{"compound": "amorphous SiO2 with 4.1 OH per 100 Å² of surface", "system": "bis(tert-butylimido)bis(dimethylamido)molybdenum adsorbed on a full inhibitor layer of (dimethylamino)trimethylsilane (bound by SiMe3(NMe2) + H* → SiC3H9* + C2H7N; 2.8 per nm²), 1.45 nm² cell, gas at 10 Pa", "method": "transition-state theory on r²SCAN+rVV10", "remark": "not checked against measurements; one patch of a glass that a learned potential made; the slab has a lower form; with estimated vibrations", "log10 of the equilibrium fractional coverage by the intact molecule at 250 °C, ignoring reactions": -10.3}